First-principles data

crystal; space group; functional; Fermi-surface average of v_F [10⁵ m/s]; largest local spin magnetic moment μ_spin [μB]; expt.
FeNi3; Fm-3m; DFT (r2SCAN); 2.509; 3.133; FeNi3 (Cu3Au type, Pm-3m): ordered moment 2.97 μB (for Fe, ordered, neutron diffraction)